Calculated properties

Q: What does r²SCAN, against HSE06's band edges give for a Se vacancy (V$_\text{Se}$) in chalcopyrite CuAlSe$_{2}$?
A: The position of the defect's donor level below E$_{CBM}$ is 1.83 eV, the acceptor CTL w.r.t. VBM is 1.60 eV and the depth of the deepest CTL from the closest band edge is 0.68 eV.